First-principles data

Formula & Space group & Case & Theory & Result \\
\hline
Al$_4$PAs$_2$Sb & No. 160 & - & GGA-PBEsol & V/N 24 A^3/atom \\
YAuS$_2$ & No. 12 & constrained to the YAuSe$_2$ lattice & evGW0@PBEsol & calculated minimum direct band gap 3.954 eV \\
GeNb2SiSb2 & P-4m2 & - & optB86b-vdW & formation energy from the elements -0.4 eV/atom \\
Sc$_2$CS & No. 160 & biaxially strained by -1% in the (0001) plane & r²SCAN & lowest zone-center optical phonon frequency (negative if imaginary) 210.9 cm-1 \\